{"compound": "VCuI2F", "space_group": "#10", "method": "GGA-PBEsol", "ΔEf [eV atom⁻¹]": -0.8}
{"compound": "PbGe5", "space_group": "#4", "method": "GGA-PBE", "cell volume per atom [Å³/atom]": 24}
{"compound": "Sr3HfPb2O9", "space_group": "#65", "method": "GGA-PBEsol", "cell volume per atom [Å³/atom]": 15}
{"compound": "CoPtPdNi", "space_group": "#47", "method": "PET-OMat-S (machine-learned potential)", "remark": "without LO-TO splitting", "highest optical phonon frequency at Γ [cm^-1]": 227}
{"compound": "IrMoO5", "space_group": "Amm2", "system": "+2.4% biaxial strain in the (001) plane, other dimensions held", "method": "rSCAN", "computed bandgap [eV]": 0.0}
{"compound": "ordered Zr2In0.5Al0.5C", "space_group": "#187", "method": "PET-OMat-S (machine-learned potential)", "C44 [GPa]": 70.21}
{"compound": "TiCrO2Br2", "space_group": "#25", "method": "r²SCAN+rVV10", "magnetic moment [Bohr magnetons per atom]": 0.7}
{"compound": "anti-CdCl2-type Cs2O", "system": "(0001)-plane biaxial strain: -3.6%", "method": "GGA-PBEsol", "avg. in-plane stress (+ = tension) [GPa]": -1.225}
{"compound": "K2FeNb5O15", "space_group": "#65", "method": "PBE+U", "magnetic moment [Bohr magnetons per atom]": 0.2}
{"compound": "ordered GaP0.2As0.8", "space_group": "#160", "system": "(0001)-plane biaxial strain: +0.5%", "method": "PBE+D3(BJ)", "average electron effective mass [m_e]": 0.04}
{"compound": "Ti2CTe2", "space_group": "#139", "method": "r²SCAN+rVV10", "cell volume per atom [Å³/atom]": 23}
{"compound": "ordered Mg0.375Cd0.625Te", "space_group": "#38", "system": "ordering with Amm2 symmetry, 54% of pairs unlike", "method": "GGA-PBE", "a-axis length [angstrom]": 4.658, "b lattice parameter [angstrom]": 9.312, "c [angstrom]": 26.23, "density [g/cm³]": 4.833, "mean NN distance [angstrom]": 2.836}
{"compound": "ordered ZnS0.5Se0.5", "space_group": "#31", "method": "GGA-PBE", "a-axis length [angstrom]": 3.953, "b lattice parameter [angstrom]": 7.916, "c [angstrom]": 5.580, "density [g/cm³]": 4.598, "mean NN distance [angstrom]": 2.387}
{"compound": "FeV3O7", "space_group": "R-3", "method": "PBE+U", "magnetic moment [Bohr magnetons per atom]": 0.1}
{"compound": "LaYAl2O6", "space_group": "#123", "system": "biaxially strained by +3% in the (001) plane, cell otherwise fixed", "method": "GGA-PBE", "computed smallest direct gap [eV]": 3.151}
{"compound": "ordered Si0.5Ge0.25Sn0.25", "space_group": "#25", "system": "(001)-plane biaxial strain: +2%", "method": "PW91", "remark": "doubtful: so small a gap may close between the k-points", "computed bandgap [eV]": 0.1}
{"compound": "VSnSe4", "space_group": "#10", "method": "GGA-PBEsol", "electronic DOS in a window of about ±0.2 eV centered on the Fermi energy [states/eV per atom]": 0.560, "near-EF spin polarization [%]": 47.99, "maximum local spin moment [μB]": 1.040}
{"compound": "ordered Ge0.75Si1.25C", "space_group": "#6", "system": "under 10 GPa", "method": "GGA-PBE", "a-axis length [angstrom]": 4.775, "b lattice parameter [angstrom]": 2.878, "c [angstrom]": 11.17, "density [g/cm³]": 4.399, "mean NN distance [angstrom]": 1.900, "smallest first-neighbour distance of silicon [angstrom]": 1.825}
{"compound": "VZr2CN2", "space_group": "#156", "method": "PET-OMat-S (machine-learned potential)", "ΔEf [eV atom⁻¹]": -1.3}
{"compound": "SnSi11", "space_group": "#8", "system": "(001)-plane biaxial strain: +3%", "method": "GGA-PBEsol", "maximum distance from Sn to its first-shell neighbors [angstrom]": 2.587, "(001) out-of-plane strain [%]": -2.353}
{"compound": "Sr2MnS3O9", "space_group": "P-1", "method": "PBE+U", "ΔEf [eV atom⁻¹]": -2.4}
{"compound": "CoIr3Ni2Si3", "space_group": "I-4m2", "method": "DFT-LDA", "remark": "doubtful: it includes the strain energy of another functional's geometry", "ΔEf [eV atom⁻¹]": 0.0}
{"compound": "YScInN3", "space_group": "Imm2", "method": "MACE-MPA-0 (machine-learned potential)", "cell volume per atom [Å³/atom]": 13}
{"compound": "ordered Sc0.75Ga0.25N", "space_group": "#65", "method": "PBE0", "computed bandgap [eV]": 2.2}